compound  symmetry  theory  remark  top optical phonon [cm-1]
In3PAsSb  P3m1  PET-OMAD-S+D3(BJ) (machine-learned potential)  without LO-TO splitting  320
ScHfPb  P4/nmm  PET-MAD-S 1.6 (machine-learned potential)  without LO-TO splitting  187